DFT results

HSE06@PBE run on InGa2AlO6 [R3], neutral In vacancy, 40-atom cell finished: theoretical maximum gap around the Fermi energy = 2.311 eV, theoretical E_LUMO − E_HOMO = 0.424 eV, net magnetic moment of the simulation cell (spin only) = 3 μB, largest atomic spin magnetic moment = 0.309 μB